First-principles data

Q: What does DFT-HSE06 give for RbLiS (space group No. 129)?
A: The ΔH_f is -1.28 eV atom⁻¹.

Task: estimate the DFT-PBEsol result for Zr₄PdAg (space group No. 97).
Answer: ΔH_f -0.25 eV atom⁻¹